Calculated properties

Ga3AlBP5 (Imm2, orthorhombic) was studied in GFN1-xTB (tight binding), where its min. optical phonon freq. at Γ (imag. as negative) equals 68.66 1/cm.
Within PET-OMat-S (machine-learned potential), InSnSb (F-43m) (on the lattice of AgSnSb) is found to have a min. optical phonon freq. at Γ (imag. as negative) of 116.2 1/cm.
Ba4SeTe3 (Cmmm, orthorhombic) was studied in PET-MAD-S 1.6 (machine-learned potential), where its min. optical phonon freq. at Γ (imag. as negative) equals 43.72 1/cm, its Tr(κ_L)/3 at 300 K equals 4.125 W/(m K) and its average κ_L at 300 K (isotopically pure) equals 4.173 W/(m K).
BaAgPO4 (I-4, tetragonal) was studied in r²SCAN, where its min. optical phonon freq. at Γ (imag. as negative) equals -50.18 1/cm, its relative permittivity ε_r (electronic contribution, averaged over directions) equals 2.709, its n_∞ (orientational average) equals 1.646 and its double refraction (n_e − n_o) equals -0.029.